Computed values

| compound | case | functional | remark | shortest adsorbate–surface C–Zr distance [Å] | shortest adsorbate–surface Ga–O distance [Å] | largest Ga-C bond length change upon adsorption [Å] | largest C-H bond length change upon adsorption [Å] |
|---|---|---|---|---|---|---|---|
| GaMe3 adsorbed on bare monoclinic ZrO2(001) | coverage 0.93 per nm², intact | r²SCAN+rVV10 | the surface is metastable, as it has a lower form | 2.59 | 1.96 | 0.136 | 0.012 |